r2SCAN ΔSCF on r2SCAN+rVV10 geometries gives an S atom (in F3S, which has no bond to the surface; bonded to 3 F) of reacted SF6 (split into F3S (with no bond to the surface), 2 × F (on In) and F (on P)) on pristine InP(110) (surface coverage 0.68 nm⁻²) (remark: its lab check passed, but had no case like this; other products may be lower; less sure, as electrons probably drifted into a level that the hole pulls down; a charge-transfer final state, so the main line may lie higher; functionals disagree widely) a core-level S 2p3/2 binding energy (from the vacuum level of the adsorbate-free surface, calibrated to one measured line) of 174.57 eV.
RPBE ΔSCF on r2SCAN+rVV10 geometries gives an S atom (bonded to 3 Co of the surface) of reacted COS (split into CO (on Co) and S (on Co)) on bare Co(0001) (coverage 1.19 per nm²) (remark: its lab check passed, but had no case like this; other products may be lower) a core-level S 2p3/2 binding energy (from the Fermi level, calibrated to one measured line) of 161.02 eV.
PBEsol ΔSCF on r2SCAN+rVV10 geometries predicts that a surface S atom (bonded to 3 Zn, and to Hf of the adsorbate; 0.1 Å below the adsorbate-free surface's top heavy atom; one of 2 alike) beside intact adsorbed HfCl4 on bare zinc-blende ZnS(110) (surface coverage 0.82 nm⁻²) (remark: its lab check passed, but had no case like this) has a core-level S 2p3/2 binding energy (from the vacuum level of the adsorbate-free surface, calibrated to one measured line) of 167.24 eV and a core-level S 2p3/2 binding-energy shift (relative to the substrate's own line) of 0.07 eV.
r2SCAN ΔSCF on r2SCAN+rVV10 geometries gives an S atom (in C2H5S; bonded to C, and to 3 La of the surface) of reacted EtSH (split into C2H5S (on La) and H (on O)) on adsorbate-free hexagonal La2O3(0001) (surface coverage 0.83 nm⁻²) (remark: its lab check passed, but had no case like this; other products may be lower; a little less sure, as it converged slowly) a core-level S 2p3/2 binding energy (from the vacuum level of the adsorbate-free surface, calibrated to one measured line) of 165.74 eV.
PBEsol ΔSCF on r2SCAN+rVV10 geometries predicts that an S atom (in Cl2OS; bonded to O and 2 Cl, and to C of the surface) of reacted SOCl2 (turned into CH3Cl2OS (with CH3 from the slab, on Si)) on α-cristobalite SiO2(101) with 2.4 OSiMe3 and 2.4 OH per nm² (coverage 0.61 per nm²) (remark: its lab check passed, but had no case like this; one of several forms of this termination; other products may be lower; less sure, as electrons probably drifted into a level that the hole pulls down) has a core-level S 2p3/2 binding energy (from the vacuum level of the adsorbate-free surface, calibrated to one measured line) of 171.48 eV.